## hafnium vanadium oxide HfVO4 (I41md)
PBE results
elastic Debye temperature θD: 546.5 K